Computed values

Formula  Symmetry  System  Theory  Result
AgSn2As3  Cc  -  r2SCAN+rVV10  shear modulus 23 GPa; Young's modulus 60 GPa
MgO3Zn2  #156  temperature: 300  Boltzmann equation in PET-MAD, on a structure that the potential relaxed and DFT didn't  share of the lattice thermal conductivity that is tunnelling between modes at 300 K by the Boltzmann equation in a learned potential 0.83 %; share of the heat-carrying phonons' scattering that is by four-phonon collisions at 300 K by the Boltzmann equation in a learned potential 6.6 %; free path beyond which half of the heat is carried at 300 K by the Boltzmann equation in a learned potential 82.6 nm; lattice thermal conductivity along a at 300 K by the Boltzmann equation in a learned potential 44.18 W/(m K); lattice thermal conductivity along b at 300 K by the Boltzmann equation in a learned potential 44.18 W/(m K); lattice thermal conductivity along c at 300 K by the Boltzmann equation in a learned potential 31.02 W/(m K)
C4MgSi4  #164  -  r2SCAN+rVV10  density 3.15 g/cm³; energy above competing phases 54 meV/atom; cohesive energy 6.00 eV/atom
Mg2N8Si5(310) surface  #9  -  r2SCAN  surface energy 2.3 J/m²
PtSi2  #58  spin-orbit: if heavy  Eliashberg theory (on r2SCAN's linear response, with PBEsol's spin-orbit correction)  superconducting temperature by isotropic Eliashberg theory 0.4 K; superconducting temperature by anisotropic Eliashberg theory in r2SCAN, with any correction for spin-orbit coupling 0.5 K; electron-phonon coupling λ 0.41; logarithmic mean energy of the phonons that couple in r2SCAN, with any correction for spin-orbit coupling 17.8 meV; Sommerfeld coefficient γ in r2SCAN, with any correction for spin-orbit coupling 3.36 mJ/(mol K²); London penetration depth without defects in r2SCAN, with any correction for spin-orbit coupling 62 nm
LaPt2Sr7  #5  -  r2SCAN  volume 45 Å³ per atom
MnPo  #194  -  r2SCAN  energy of formation -0.3 eV per atom
InNb6Ni  #200  -  r2SCAN  volume 18 Å³ per atom
PbBi6O12  P-1  (-111) surface  r2SCAN  surface energy 0.2 J/m²
La3Nb3O14Sr2  #5  -  Meep, on r2SCAN with the gap of HSE06  wire-grid extinction ratio at 193 nm 45.2 dB; wire-grid transmittance at 193 nm 28 %
BC2Li3  #12  -  vdW-DF-cx  volume 10 Å³ per atom
Au5Gd3O12  #2  -  r2SCAN  density 10.21 g/cm³; cohesive energy 4.73 eV/atom
ordered Ta0.5Nb0.5  #221  -  r2SCAN  resistivity at 300 K of a square wire 8 nm wide in r2SCAN 21.8 μΩ cm
BaPo  P63/mmc  temperature: 300  Boltzmann equation in r2SCAN+rVV10  mean lattice thermal conductivity at 300 K by the Boltzmann equation in r2SCAN 2.52 W/(m K); lattice thermal conductivity in its worst direction at 300 K by the Boltzmann equation in r2SCAN 2.30 W/(m K); ratio of the best direction's lattice thermal conductivity to the worst's at 300 K by the Boltzmann equation in r2SCAN 1.29; mean width of the phonons, as a share of their frequency, at 300 K by the Boltzmann equation in r2SCAN 1.27 %; share of the lattice thermal conductivity that is tunnelling between modes at 300 K by the Boltzmann equation in r2SCAN 4.51 %
Al2Dy4MgO12Zr  #2  -  r2SCAN+rVV10  density 7.59 g/cm³
DyAlO3  Pnma  temperature: 300  Boltzmann equation in PET-OMat, on a structure that the potential relaxed and DFT didn't  mean lattice thermal conductivity at 300 K by the Boltzmann equation in a learned potential 9.09 W/(m K); lattice thermal conductivity in its best direction at 300 K by the Boltzmann equation in a learned potential 9.91 W/(m K); lattice thermal conductivity in its worst direction at 300 K by the Boltzmann equation in a learned potential 7.64 W/(m K); ratio of the best direction's lattice thermal conductivity to the worst's at 300 K by the Boltzmann equation in a learned potential 1.30; mean lattice thermal conductivity with one isotope of each element at 300 K by the Boltzmann equation in a learned potential 9.12 W/(m K); mean width of the phonons, as a share of their frequency, at 300 K by the Boltzmann equation in a learned potential 1.70 %
GeTe4  #122  -  HSE06  theoretical band gap 1.0 eV
Fe7O12Ta  #12  -  r2SCAN  shear modulus 49 GPa; Young's modulus 133 GPa
Al3B2Mo2  #65  spin-orbit: if heavy  phonons alone in r2SCAN, at 300 K  phonon-limited resistivity at 300 K in r2SCAN, with any correction for spin-orbit coupling 17.52 μΩ cm; mean free path of electrons at 300 K in r2SCAN, with any correction for spin-orbit coupling 7.5 nm
As4Si3  #12  -  r2SCAN  energy of formation -0.1 eV per atom
CuCdAuSiTe4  I-4  temperature: 300, bands: hse06, doping: 19  Boltzmann transport at a constant relaxation time (r2SCAN's bands fitted to HSE06's, with spin-orbit coupling)  Seebeck coefficient with 10¹⁹ electrons per cm³ at 300 K from the bands alone -157 μV/K; conductivity mass with 10¹⁹ electrons per cm³ at 300 K 0.17 mₑ; complexity factor with 10¹⁹ electrons per cm³ at 300 K 2.4; peak power factor with electrons at 300 K for 10 fs 5.3 μW/(cm K²); peak power factor with electrons at 300 K for 10 fs along the best axis 6.0 μW/(cm K²); ratio of the best axis's peak power factor with electrons at 300 K to the worst axis's at that doping 1.5
ordered SrZr0.5Ti0.5B2O6  #148  -  r2SCAN  volume 12 Å³ per atom
chalcopyrite CdSiAs2  I-42d  -  r2SCAN+rVV10  hole mass in the heaviest direction 0.45 mₑ; holes' distance to the next band at their edge 0.29 eV; holes' least distance to the next band, among the states near their edge 0.21 eV; distance from the holes' edge to the other spin's 0.00 eV
Cd2O8Sn3  #12  temperature: 900, bands: hse06, carriers: electrons, doping: 19  r2SCAN's bands fitted to HSE06's (with spin-orbit coupling)  band gap of the bands used, in HSE06 with spin-orbit coupling 2.91 eV